{"formula": "tetragonal In₂Pt₅Sc", "sg": "I4/mmm, #139", "case": "+1.5% biaxial strain in the (001) plane, other dimensions held", "xc": "DFT-r2SCAN", "mean nearest-neighbor separation [Å]": 2.832, "shortest In nearest-neighbour distance [Å]": 2.820, "d_max from In to its first coordination shell [Å]": 2.974}
{"formula": "tetragonal Ga₂CoRh₄Mg", "sg": "P4/mmm, #123", "case": "+1.2% shear strain between [001] and [110]", "xc": "DFT-PBEsol", "mean nearest-neighbor separation [Å]": 2.568, "shortest Rh nearest-neighbour distance [Å]": 2.553, "d_max from Rh to its first coordination shell [Å]": 3.107}
{"formula": "tetragonal Ni₆FeGe", "sg": "P4/mmm, #123", "case": "+1.6% uniaxial strain along [001], other dimensions held", "xc": "DFT-PBEsol", "mean nearest-neighbor separation [Å]": 2.479, "shortest Ge nearest-neighbour distance [Å]": 2.485, "d_max from Ge to its first coordination shell [Å]": 2.522}
{"formula": "trigonal Al₂BN₂As", "sg": "P3m1, #156", "case": "on the lattice of Al2BN2P", "xc": "DFT-r2SCAN", "mean nearest-neighbor separation [Å]": 1.833, "mean first-shell distance at the As site [Å]": 1.982}
{"formula": "ZrTi2Pt3Si3", "sg": "P3m1", "case": "+2% biaxial strain in the (0001) plane, other dimensions held", "xc": "DFT-HSE06", "mean nearest-neighbor separation [Å]": 2.546, "shortest Ti nearest-neighbour distance [Å]": 2.521, "d_max from Ti to its first coordination shell [Å]": 2.601}
{"formula": "cubic ZnAg₂O₄", "sg": "Fd3̄m, #227", "case": "on the lattice of Cu2ZnO4", "xc": "DFT-r2SCAN", "mean nearest-neighbor separation [Å]": 1.884, "mean distance between the silver site and the 6 closest atoms [Å]": 2.059}
{"formula": "orthorhombic AgKO₂", "sg": "Pmmm, #47", "case": "-3% biaxial strain in the (001) plane, other dimensions held", "xc": "DFT-HSE06", "mean nearest-neighbor separation [Å]": 2.180, "shortest O nearest-neighbour distance [Å]": 1.976, "d_max from O to its first coordination shell [Å]": 1.976}
{"formula": "tetragonal AgCaTe₂", "sg": "P4/mmm, #123", "case": "on the lattice of CaAgSe2", "xc": "DFT-r2SCAN", "mean nearest-neighbor separation [Å]": 2.866, "mean distance between the tellurium site and the 6 closest atoms [Å]": 2.868}
{"formula": "tetragonal GaKTe₂", "sg": "I4̄2d, #122", "case": "on the lattice of AgGaTe2", "xc": "DFT-r2SCAN", "mean nearest-neighbor separation [Å]": 2.609, "mean distance between the potassium site and the 4 closest atoms [Å]": 2.982}
{"formula": "monoclinic NiCo₄Rh₃", "sg": "Pm, #6", "case": "+6.75% shear strain between [100] and [010]", "xc": "DFT-PBEsol", "mean nearest-neighbor separation [Å]": 2.435, "shortest Rh nearest-neighbour distance [Å]": 2.480, "d_max from Rh to its first coordination shell [Å]": 2.652}
{"formula": "trigonal Au₂ScYSi₂", "sg": "P3m1, #156", "case": "on the lattice of YScAu2Ge2", "xc": "DFT-r2SCAN", "mean nearest-neighbor separation [Å]": 2.698, "mean first-shell distance at the Si site [Å]": 2.873}
{"formula": "WNb5Al2", "sg": "P-4m2", "case": "on the lattice of WMo5Al2", "xc": "DFT-r2SCAN", "mean nearest-neighbor separation [Å]": 2.526, "mean distance between the niobium site and the 14 closest atoms [Å]": 2.879}
{"formula": "trigonal FeLiNa₂H₆", "sg": "P3̄m1, #164", "case": "spins 120° spiral", "xc": "DFT-PBEsol", "mean nearest-neighbor separation [Å]": 1.783}
{"formula": "trigonal Mo₂TiSe₆", "sg": "P3m1, #156", "case": "+1.8% shear strain between [1-100] and [11-20]", "xc": "r2SCAN+D3(BJ)", "mean nearest-neighbor separation [Å]": 2.530, "shortest Se nearest-neighbour distance [Å]": 2.528, "d_max from Se to its first coordination shell [Å]": 2.546}
{"formula": "In3Ga3P5As", "sg": "P3m1", "case": "+2% uniaxial strain along [1-100], other dimensions held", "xc": "DFT-r2SCAN", "mean nearest-neighbor separation [Å]": 2.435, "shortest P nearest-neighbour distance [Å]": 2.359, "d_max from P to its first coordination shell [Å]": 2.564}
{"formula": "BaSbAs2", "sg": "C2/m", "case": "+6.75% shear strain between [010] and [100]", "xc": "DFT-r2SCAN", "mean nearest-neighbor separation [Å]": 2.705, "shortest Sb nearest-neighbour distance [Å]": 2.623, "d_max from Sb to its first coordination shell [Å]": 2.851}
{"formula": "tetragonal Pt₃Fe₅", "sg": "I4/mmm, #139", "case": "on the lattice of Fe5Co3", "xc": "DFT-r2SCAN", "mean nearest-neighbor separation [Å]": 2.433, "mean distance between the platinum site and the 8 closest atoms [Å]": 2.467}
{"formula": "monoclinic Nb₃ScYC₄", "sg": "Cm, #8", "case": "+2.4% biaxial strain in the (001) plane, other dimensions held", "xc": "DFT-r2SCAN", "mean nearest-neighbor separation [Å]": 2.201, "shortest Sc nearest-neighbour distance [Å]": 2.280, "d_max from Sc to its first coordination shell [Å]": 2.483}
{"formula": "trigonal VCrRbCl₆", "sg": "P3̄1c, #163", "case": "+1.5% biaxial strain in the (0001) plane, other dimensions held", "xc": "DFT-HSE06", "mean nearest-neighbor separation [Å]": 2.495, "shortest Cl nearest-neighbour distance [Å]": 2.370, "d_max from Cl to its first coordination shell [Å]": 2.508}
{"formula": "trigonal Zn₅CdO₆", "sg": "P3m1, #156", "case": "on the lattice of CuZn5O6", "xc": "DFT-r2SCAN", "mean nearest-neighbor separation [Å]": 1.948, "mean distance between the cadmium site and the 4 closest atoms [Å]": 2.129}
{"formula": "Zr3Hf5Si8", "sg": "Pm", "case": "on the lattice of Zr3Ti5Si8", "xc": "DFT-r2SCAN", "mean nearest-neighbor separation [Å]": 2.520, "mean distance between the hafnium site and the 7 closest atoms [Å]": 2.686}
{"formula": "2H-LiTaS2", "sg": "P63/mmc", "case": "-1.5% uniaxial strain along [1-100], other dimensions held", "xc": "DFT-r2SCAN", "mean nearest-neighbor separation [Å]": 2.489, "shortest S nearest-neighbour distance [Å]": 2.479, "d_max from S to its first coordination shell [Å]": 2.531}
{"formula": "tetragonal In₅GeS₄", "sg": "I4/m, #87", "case": "on the lattice of Sc5GeS4", "xc": "DFT-r2SCAN", "mean nearest-neighbor separation [Å]": 2.600, "mean distance between the indium site and the 6 closest atoms [Å]": 2.644}
{"formula": "ZrRh8", "sg": "I4/mmm", "xc": "DFT-r2SCAN", "remark": "doubtful", "mean nearest-neighbor separation [Å]": 2.704, "cell parameter a [Å]": 8.223, "mean distance between the rhodium site and the 12 closest atoms [Å]": 2.734}
{"formula": "rhombohedral ScGeSbS₄", "sg": "R3m, #160", "case": "on the lattice of ScGeSbSe4", "xc": "r2SCAN+rVV10", "mean nearest-neighbor separation [Å]": 2.603, "mean first-shell distance at the S site [Å]": 2.693}
{"formula": "MgGa2SnN4", "sg": "Pmm2", "case": "on the lattice of MgSc2SnN4", "xc": "DFT-HSE06", "mean nearest-neighbor separation [Å]": 2.054, "mean distance between the gallium site and the 5 closest atoms [Å]": 2.181}
{"formula": "rhombohedral Ag₃Co₄", "sg": "R3̄m, #166", "case": "+1.5% uniaxial strain along [11-20], other dimensions held", "xc": "DFT-r2SCAN", "mean nearest-neighbor separation [Å]": 2.514, "shortest Ag nearest-neighbour distance [Å]": 2.689, "d_max from Ag to its first coordination shell [Å]": 2.989}
{"formula": "tetragonal Fe₂RuCr", "sg": "P4/mmm, #123", "case": "+2.4% uniaxial strain along [110], other dimensions held", "xc": "DFT-PBEsol", "remark": "doubtful", "mean nearest-neighbor separation [Å]": 2.509, "shortest Fe nearest-neighbour distance [Å]": 2.509, "d_max from Fe to its first coordination shell [Å]": 2.569}
{"formula": "tetragonal Al₂Hg₂Y", "sg": "I4/mmm, #139", "case": "on the lattice of YAu2Al2", "xc": "DFT-r2SCAN", "mean nearest-neighbor separation [Å]": 2.711, "mean distance between the mercury site and the 5 closest atoms [Å]": 2.599}
{"formula": "hexagonal Al₂Sr", "sg": "P6/mmm, #191", "case": "on the lattice of SrGa2", "xc": "DFT-PBEsol", "mean nearest-neighbor separation [Å]": 2.790, "mean distance between the aluminum site and the 3 closest atoms [Å]": 2.477}
{"formula": "Ta4Pd", "sg": "Fmmm", "case": "on the lattice of Ta4Ni", "xc": "DFT-r2SCAN", "mean nearest-neighbor separation [Å]": 2.740, "mean distance between the palladium site and the 12 closest atoms [Å]": 2.842}
{"formula": "rhombohedral Mg₅Pb₂S₄Se₃", "sg": "R3m, #160", "case": "on the lattice of Hg2Mg5S4Se3", "xc": "DFT-r2SCAN", "mean nearest-neighbor separation [Å]": 2.507, "mean distance between the lead site and the 4 closest atoms [Å]": 2.801}